DFT results

Q: What does DD-RSH-CAM give for a $\mathrm{B_{i}}$ center in ordered AlSb$_{0.75}$As$_{0.25}$ [No. 215] (an ordered alloy)?
A: The minimum B–Al interatomic distance in charge state +1 is 2.00 Å, the minimum B–Al interatomic distance in charge state 0 is 2.04 Å and the minimum B–As interatomic distance in charge state -1 is 1.98 Å.